Computed values

DFT-r2SCAN predicts that Pd<sub>15</sub>CrMg<sub>4</sub> (P4/mmm, No. 123) has a mean atomic volume of 15.1 Å³ per atom.
DFT-r2SCAN predicts that Ir<sub>2</sub>TiZrLa (I-4m2, No. 119) has a titanium 3d occupation number per atom of 2.8, an occupied Ti 3d band center relative to the Fermi level of -1.95 eV, an iridium 5d occupation number per atom of 8.0 and an occupied Ir 5d band center relative to the Fermi level of -3.11 eV.
DFT-r2SCAN predicts that HfMgY<sub>2</sub>N (P4/mmm, No. 123) has a R(450 nm) of 46 %, a R(550 nm) of 45 %, a R(633 nm) of 47 % and a R(650 nm) of 48 %.
DFT-r2SCAN predicts that ZrKF<sub>5</sub> (P-1, No. 2) has a ΔE<sub>hull</sub> of 0.0 meV/atom, a cohesion energy of 5.41 eV/atom and a mass density of 3.91 g cm⁻³.